Crystal  Space group  Functional  Remark  Formation energy [eV per atom]
RhGd2Si3  P6_3/mmc, hexagonal  PBE+U  -  -0.90
ZrVSSe3  P3m1, trigonal  MACE-MPA-0 (machine-learned potential)  doubtful: it includes the strain energy of another functional's geometry  -0.96
SnInScSiO7  P1, triclinic  LDA  -  -2.57
NbBGe2  P3m1  GGA-PBEsol  -  0.23
Pt2IrTe6  C2/m, monoclinic  PET-OMAD-S (machine-learned potential)  -  -0.34
BiIn2SbTe4  C2/m, monoclinic  r²SCAN  doubtful: it includes the strain energy of another functional's geometry  -0.24
Nb4CN2  I4/mmm, tetragonal  vdW-DF-cx  doubtful: it includes the strain energy of another functional's geometry  -1.13
PtSnVSe6  P3m1, trigonal  rev-vdW-DF2  -  -0.42
ordered GaP0.75As0.25  Cm, monoclinic  PET-OMAD-S (machine-learned potential)  -  -0.38
W5V2N7  Amm2, orthorhombic  PET-MAD-S 1.6 (machine-learned potential)  -  -0.55
WCrNaS4  P2/m, monoclinic  GGA-PBE  -  -0.72
GeInSbS4  I-4m2, tetragonal  GGA-PBE  -  -0.25